hexagonal NiMn3Zr2 (P63/mmc) was studied in r2SCAN meta-GGA, where its magnetization M equals 1.3 μB/atom.
orthorhombic IrCa3O5 (Pmma) was studied in r2SCAN meta-GGA, where its E(lowest non-FM order) − E(FM) equals -6 meV per magnetic atom.
trigonal Ta2Mg2O5 (P-3) was studied in r2SCAN meta-GGA, where its volume equals 11 Å³/atom.
triclinic CrSiTeO7 (P-1) was studied in r2SCAN+rVV10, where its volume equals 11 Å³/atom.
Within r2SCAN+rVV10, orthorhombic VNbO4F2 (Pmn21) (non-spin-polarized) is found to have a heat of formation of -2.8 eV/atom.
Within r2SCAN meta-GGA, orthorhombic NbNi2Si (Pnma) is found to have a volume of 13 Å³/atom.
Within r2SCAN meta-GGA, GaTiN2 (P3m1) (remark: the magnetic order is undecided) is found to have a magnetization M of 0.0 μB/atom.
orthorhombic HgTiNa (Pmmn) was studied in r2SCAN meta-GGA, where its maximum on-site magnetic moment equals 0.96 μB, its magnetization equals 0.02 T and its magnitude of the spin polarisation of the Fermi-level density of states equals 1 %.
Within r2SCAN meta-GGA, triclinic TiCu2O4 (P1) is found to have a density of 5.57 g cm⁻³, an E_hull (compound itself excluded from the hull) of 62 meV atom⁻¹ and a cohesive energy of 5.21 eV/atom.
trigonal SnCd3P2S2 (P3m1) was studied in r2SCAN+rVV10, where its magnetization M equals 0.0 μB/atom.
Within DFT (PBEsol), hexagonal VAcGe3(11-20) (P63/mmc) is found to have a surface energy of 1.3 J/m^2.
Within r2SCAN+U, monoclinic Ni2Cu2O5 (C2/m) is found to have a calculated band gap of 0.0 eV.
monoclinic Mn3Ni2O8 (C2/m) was studied in r2SCAN meta-GGA, where its modulus of rigidity equals 84 GPa and its E equals 215 GPa.
Within r2SCAN+rVV10, monoclinic Bi3LaO6 (C2/c) is found to have a heat of formation of -2.0 eV/atom.
Within r2SCAN meta-GGA, hexagonal In4FeSi5 (P63/mmc) is found to have a calculated band gap of 0.0 eV.
Within r2SCAN+rVV10, monoclinic AsS2(21-2) (P21) is found to have a surface energy of 0.2 J/m^2.